Calculated properties

According to BLYP, Ag2PdSn (space group Pm) (+2% biaxial strain in the (001) plane) has a density of states within about 0.2 eV of the Fermi level of 0.404 states/eV per atom.
According to WC, CPbSc₃ (space group Pm3̄m) has a density of states within about 0.2 eV of the Fermi level of 0.524 states/eV per atom.
At the PBE+D3(BJ) level, Cu₂O₄SnZn (space group P4mm) (under an applied pressure of 6 GPa) shows a density of states within about 0.2 eV of the Fermi level of 0.333 states/eV per atom.
According to GGA-PBEsol, Br₆Cs₂CuSc (space group P4/mmm) has a density of states within about 0.2 eV of the Fermi level of 0.127 states/eV per atom.